First-principles data

| crystal | space group | system | method | avg. screening shift (Sb 3d5/2) [eV] |
|---|---|---|---|---|
| LaGaSb2 | C2221 | element: Sb | r2SCAN | 0.08 |